First-principles data

Within DFT-r2SCAN, Li1 Na1 Se3 Zr1 in C2/m, monoclinic is found to have an average nearest-neighbor distance around Na (CN = 6) of 2.937 angstrom and an average nearest-neighbor distance around Li (CN = 6) of 2.843 angstrom.
Within SevenNet-0 (machine-learned potential), Al2 N1 O1 Sc6 in Fm-3m, cubic (remark: without LO-TO splitting) is found to have a highest phonon wavenumber at q = 0 (without LO–TO splitting) of 440 1/cm.
Ag2 Hg1 O4 in I41/a, tetragonal was studied in DFT-PBEsol (remark: doubtful), where its static dielectric constant ε_0 equals 17.
Within DFT-HSE06, InGa3P4 in P3m1 is found to have a lowest optical phonon frequency at Γ (imaginary shown as negative) of 55.33 1/cm.
Within r²SCAN+rVV10, Mo4 S1 Se5 Te2 in Pm, monoclinic is found to have a lattice constant a of 5.793 angstrom, a lattice parameter b of 3.345 angstrom, a c-axis length of 13.30 angstrom, a mass density of 6.869 g/cc, a mean NN distance of 2.532 angstrom and a lattice angle β of the conventional cell of 90.02 deg.
Ba2IrZnN in P4/mmm was studied in SevenNet-l3i5 (machine-learned potential), where its average volume per atom equals 25 Å³/atom.
Within DFT-HSE06, Nb2MoZn in P4/mmm is found to have a mean density of states in a window of roughly ±0.2 eV centred on E_F of 0.321 states/eV per atom, a G_VRH of 81.48 GPa, a modulus of elasticity (Hill average) of 213.1 GPa, an elastic modulus C11 of 323.9 GPa, an elastic modulus C12 of 131.8 GPa and an elastic modulus C13 of 132.5 GPa.
Within r²SCAN+D4, ordered Zn0.2Hg0.8Se in I-4, tetragonal (remark: doubtful: it includes the strain energy of another functional's geometry) is found to have a ΔE_f of -0.3 eV/atom.
Within DFT-HSE06, Mn1 Nb2 Ta2 in Fmmm, orthorhombic is found to have a mean density of states in a window of roughly ±0.4 eV centred on E_F of 0.690 states/eV per atom.
Within optPBE-vdW, Cr1 Ge4 V3 Zr4 in C2/m, monoclinic is found to have a mean density of states in a window of roughly ±0.4 eV centred on E_F of 0.567 states/eV per atom.
Zr2Ir2BiSb in P-4m2 was studied in LDA (VWN), where its calculated min. direct gap equals 0.905 eV.
Within DFT-PBEsol, O5 Sr1 Te1 Zn1 in C2/c, monoclinic is found to have an orientationally averaged effective hole mass (harmonic average) of 1.957 m0 and a max. Γ phonon freq. (computed cell) of 754.7 1/cm.
Within DFT-HSE06, Ca1 Pb2 Te3 in Immm, orthorhombic is found to have an average volume per atom of 34 Å³/atom.
Within optB88-vdW, ordered SnSe0.75Te0.25 in R-3m, rhombohedral is found to have a lowest optical phonon frequency at Γ (imaginary shown as negative) of -53.50 1/cm.
Ba6SeSTe4 in C2/m was studied in PET-MAD-S 1.6 (machine-learned potential), where its lowest optical phonon frequency at Γ (imaginary shown as negative) equals 45.72 1/cm.
Within WC, Ir5 Pt1 in Cmmm, orthorhombic is found to have a mean density of states in a window of roughly ±0.2 eV centred on E_F of 1.039 states/eV per atom.